## rhombohedral IrCoF₆ (space group R-3), neutral Co vacancy, periodic cell with 32 atoms
r²SCAN results
average outward displacement of the defect's nearest neighbors: 0.104 Å
largest displacement magnitude among host-lattice atoms: 0.113 Å

## trigonal Ge₆SSe₄Te (space group P3m1), neutral S-on-Se antisite (site 1 of 4), periodic cell with 36 atoms
HSE results
average outward displacement of the defect's nearest neighbors: -0.038 Å
largest displacement magnitude among host-lattice atoms: 0.077 Å

## orthorhombic CuAu₃La₂ (space group Pmm2), neutral Cu-on-Au antisite (next to 3 Au), periodic cell with 24 atoms
r²SCAN results
average outward displacement of the defect's nearest neighbors: -0.154 Å
largest displacement magnitude among host-lattice atoms: 0.159 Å

## SrAl6HfO12 (space group C2), neutral Al vacancy (site 4 of 4), 40-atom cell
HSE results
average outward displacement of the defect's nearest neighbors: -0.118 Å
largest displacement magnitude among host-lattice atoms: 1.658 Å